Calculated properties

monoclinic intermetallic V4Pd2AlBi in Cm, constrained to the Mn4Pd2AlBi lattice
functional: DFT (PBEsol)
mean distance to the nearest neighbour: 2.670 Å
mean distance from the V site to its 12 nearest neighbours: 2.779 Å

RuCuAl4 in Cmmm, +2% biaxial strain in the (100) plane, other dimensions held
functional: DFT-LDA
mean distance to the nearest neighbour: 2.571 Å
shortest distance from Cu to its first shell of neighbours: 2.553 Å
longest distance from Cu to its first shell of neighbours: 3.166 Å

monoclinic ordered Sc0.25Al0.25Ga0.5N in Pm, shear strain of +5.4% between the [001] and [100] directions
functional: DFT (PBEsol)
mean distance to the nearest neighbour: 1.931 Å
shortest distance from Sc to its first shell of neighbours: 2.017 Å
longest distance from Sc to its first shell of neighbours: 2.118 Å

hexagonal Sn2SbBr in P-6m2, constrained to the Sn2SbCl lattice
functional: DFT (PBEsol)
mean distance to the nearest neighbour: 3.062 Å
mean distance from the Br site to its 6 nearest neighbours: 3.140 Å

rutile GeO2 in P42/mnm, -4.5% uniaxial strain along [001]
functional: DFT (PBE)
remark: doubtful
mean distance to the nearest neighbour: 1.852 Å
shortest distance from Ge to its first shell of neighbours: 1.852 Å

cubic intermetallic LiCu in Pm-3m
functional: DFT (PBEsol)
remark: doubtful
mean distance to the nearest neighbour: 2.528 Å
lattice constant a: 2.919 Å
mean distance from the Cu site to its 8 nearest neighbours: 2.528 Å

trigonal Ge2Ga2Te5 in P-3m1, biaxially strained by +2.4% in the (0001) plane, cell otherwise fixed
functional: rev-vdW-DF2
mean distance to the nearest neighbour: 2.873 Å
shortest distance from Te to its first shell of neighbours: 2.779 Å
longest distance from Te to its first shell of neighbours: 3.140 Å

rhombohedral titanium tantalum carbide TiTaC2 in R-3m, +2% [0001] uniaxial strain, lateral dimensions fixed
functional: DFT (PBEsol)
mean distance to the nearest neighbour: 2.196 Å
shortest distance from Ta to its first shell of neighbours: 2.213 Å
longest distance from Ta to its first shell of neighbours: 2.213 Å

Mg3Zn3S5Se in P3m1, -2.25% uniaxial strain along [11-20], other dimensions held
functional: r2SCAN meta-GGA
mean distance to the nearest neighbour: 2.370 Å
shortest distance from S to its first shell of neighbours: 2.319 Å
longest distance from S to its first shell of neighbours: 2.438 Å

rhombohedral ordered In1.5Al0.5O3 in R3, biaxially strained by -3.6% in the (0001) plane, cell otherwise fixed
functional: DFT (PBEsol)
mean distance to the nearest neighbour: 1.941 Å
shortest distance from O to its first shell of neighbours: 1.863 Å
longest distance from O to its first shell of neighbours: 2.242 Å

antifluorite K2O, +1.6% [111] uniaxial strain, lateral dimensions fixed
functional: DFT (PBEsol)
mean distance to the nearest neighbour: 2.754 Å
shortest distance from O to its first shell of neighbours: 2.754 Å
longest distance from O to its first shell of neighbours: 2.791 Å

monoclinic ordered Cd0.25Zn0.75O in Pm, constrained to the MgZn3O4 lattice
functional: DFT (PBE)
mean distance to the nearest neighbour: 1.964 Å
mean distance from the Cd site to its 4 nearest neighbours: 2.140 Å

trigonal thallium lithium indium chloride Tl2LiInCl6 in P-3m1, +2% [0001] uniaxial strain, lateral dimensions fixed
functional: DFT (PBE)
mean distance to the nearest neighbour: 2.709 Å
shortest distance from In to its first shell of neighbours: 2.543 Å
longest distance from In to its first shell of neighbours: 2.543 Å

K3Cl2I in P-6m2, on the lattice of Tl3Cl2I
functional: DFT (PBE)
mean distance to the nearest neighbour: 3.319 Å
mean distance from the K site to its first shell of neighbours: 3.419 Å

hexagonal lanthanum lutetium scandium oxide La2LuScO6 in P-6m2, constrained to the Y2LuScO6 lattice
functional: DFT (PBEsol)
mean distance to the nearest neighbour: 2.105 Å
mean distance from the La site to its 6 nearest neighbours: 2.327 Å

Li2TaNbO6 in R3, +1.5% biaxial strain in the (11-20) plane, other dimensions held
functional: DFT (PBE)
mean distance to the nearest neighbour: 1.944 Å
shortest distance from Ta to its first shell of neighbours: 1.905 Å
longest distance from Ta to its first shell of neighbours: 2.159 Å

trigonal ordered ZrGe0.5Si0.5O4 in P3, +1.5% [11-20] uniaxial strain, lateral dimensions fixed
functional: DFT (PBEsol)
mean distance to the nearest neighbour: 1.730 Å
shortest distance from Ge to its first shell of neighbours: 1.741 Å
longest distance from Ge to its first shell of neighbours: 1.744 Å

Heusler ScAg2In, constrained to the ScAg2Al lattice
functional: DFT (PBE)
mean distance to the nearest neighbour: 2.862 Å
mean distance from the In site to its 8 nearest neighbours: 2.862 Å

SrO2 in I4/mmm, on the lattice of SrN2
functional: DFT (PBE)
mean distance to the nearest neighbour: 1.793 Å
mean distance from the O site to its first shell of neighbours: 1.486 Å

trigonal lanthanum yttrium oxide La5YO9 in P3m1, biaxially strained by +2.4% in the (0001) plane, cell otherwise fixed
functional: DFT (PBE)
mean distance to the nearest neighbour: 2.440 Å
shortest distance from La to its first shell of neighbours: 2.384 Å
longest distance from La to its first shell of neighbours: 2.743 Å

TaNbC2 in R-3m, +2.25% uniaxial strain along [0001], other dimensions held
functional: DFT (PBEsol)
mean distance to the nearest neighbour: 2.234 Å
shortest distance from Nb to its first shell of neighbours: 2.252 Å
longest distance from Nb to its first shell of neighbours: 2.252 Å

cubic cobalt aluminum oxide CoAl2O4 in Fd-3m, constrained to the CoFe2O4 lattice
functional: DFT (PBEsol)
remark: doubtful
mean distance to the nearest neighbour: 1.897 Å
mean distance from the Al site to its 6 nearest neighbours: 1.894 Å

indium sulfide InS, 2D form, strained +0.5% along both in-plane axes
functional: r2SCAN meta-GGA
mean distance to the nearest neighbour: 2.532 Å
height between the outermost atoms: 3.077 Å
shortest distance from S to its first shell of neighbours: 2.532 Å
longest distance from S to its first shell of neighbours: 2.583 Å

monoclinic ordered Ta1.5Nb0.5O5 in Pm, biaxially strained by +2% in the (001) plane, cell otherwise fixed
functional: DFT (PBEsol)
mean distance to the nearest neighbour: 1.901 Å
shortest distance from Ta to its first shell of neighbours: 1.852 Å
longest distance from Ta to its first shell of neighbours: 2.200 Å

β-CuCl
functional: DFT (PBEsol)
mean distance to the nearest neighbour: 2.271 Å
lattice constant a: 3.709 Å
lattice constant c: 6.180 Å
mean distance from the Cu site to its 4 nearest neighbours: 2.287 Å
experimental value: a = 3.91, c = 6.42 Å (wurtzite, high-temperature phase)

monoclinic ScSbSeTe2 in P21/m, biaxially strained by -4.5% in the (001) plane, cell otherwise fixed
functional: r²SCAN+D3(BJ)
mean distance to the nearest neighbour: 2.746 Å
shortest distance from Sc to its first shell of neighbours: 2.661 Å
longest distance from Sc to its first shell of neighbours: 2.974 Å

orthorhombic strontium lead zirconium oxide SrPbZr2O6 in Pmm2, constrained to the BaPbZr2O6 lattice
functional: DFT (PBE)
mean distance to the nearest neighbour: 2.175 Å
mean distance from the Sr site to its 12 nearest neighbours: 2.967 Å

orthorhombic ordered In0.5Al0.5Bi in Pmm2, constrained to the InAlSb2 lattice
functional: DFT (PBE)
mean distance to the nearest neighbour: 2.951 Å
mean distance from the Bi site to its 8 nearest neighbours: 3.172 Å

orthorhombic niobium molybdenum selenide NbMo3Se8 in Pmm2, +3% [001] uniaxial strain, lateral dimensions fixed
functional: r²SCAN+D3(BJ)
mean distance to the nearest neighbour: 2.545 Å
shortest distance from Nb to its first shell of neighbours: 2.567 Å
longest distance from Nb to its first shell of neighbours: 2.603 Å

TiCoIr in Imma, on the lattice of WCoIr
functional: DFT (PBEsol)
mean distance to the nearest neighbour: 2.509 Å
mean distance from the Ti site to its 16 nearest neighbours: 2.877 Å

zinc-blende GaN in F-43m, +2.4% uniaxial strain along [001], other dimensions held
functional: DFT (PBE)
mean distance to the nearest neighbour: 1.986 Å
shortest distance from Ga to its first shell of neighbours: 1.986 Å
longest distance from Ga to its first shell of neighbours: 1.986 Å

rhombohedral BiFeO3 in R3c, biaxially strained by -2.25% in the (0001) plane, cell otherwise fixed
functional: DFT (PBE)
mean distance to the nearest neighbour: 2.015 Å
shortest distance from Fe to its first shell of neighbours: 1.937 Å
longest distance from Fe to its first shell of neighbours: 2.115 Å